{"compound": "4H-carborundum", "space_group": "P6₃mc", "system": "C_{Si}–O_{C}, 4H polytype, charge 0, on the Si site with 4 C at 1.88 to 1.89 Å and the C site with 4 Si at 1.88 to 1.90 Å, atom: C with 3 C at 1.60 to 1.61 Å, part of the defect", "method": "r²SCAN", "ground-state Bader charge of C [e]": -0.28}
{"compound": "hydroxylated α-Al2O3(0001), with 15.3 bridging OH per nm²", "system": "reaction O-H* + Hf(NEtMe)4 → O-Hf(NEtMe)3* + HNEtMe (first ligand exchange), 1.37 nm² cell", "method": "transition-state theory on ωB97M-V//r²SCAN+rVV10", "remark": "r2SCAN+rVV10 missed its lab check on barriers", "log10 of the rate coefficient in s⁻¹ for crossing the barrier out of the adsorbed state at 100 °C": 6.6, "log10 of the rate coefficient in s⁻¹ for crossing the barrier out of the adsorbed state at 200 °C": 7.9, "log10 of the rate coefficient in s⁻¹ for crossing the barrier out of the adsorbed state at 300 °C": 8.7, "log10 of the rate coefficient in s⁻¹ for crossing the barrier out of the adsorbed state at 400 °C": 9.3}